DFT results

formula, symmetry, functional, density of states within about 0.2 eV of the Fermi level [states/eV per atom], Drude plasma energy (mean over directions) [eV], Drude plasma energy (in the basal plane) [eV], Drude plasma energy (along c) [eV], "resistivity times mean free path, ρλ (mean over directions) [10⁻¹⁶ Ω m²]", "resistivity times mean free path, ρλ (in the basal plane) [10⁻¹⁶ Ω m²]"
TiCuGe, No. 129, r²SCAN, 0.452, 4.303, 4.247, 4.415, 13.17, 13.93